Calculated properties

Task: estimate the PET-OMAD-S (machine-learned potential) result for Al2AsSb in P3m1 (+1% biaxial strain in the (0001) plane).
Answer: lowest optical-branch frequency at the BZ center (negative for an imaginary mode) 58.99 1/cm

Task: estimate the SevenNet-0 (machine-learned potential) result for GeSi5 in I-4m2 (-2.25% biaxial strain in the (001) plane).
Answer: lowest optical-branch frequency at the BZ center (negative for an imaginary mode) 123.1 1/cm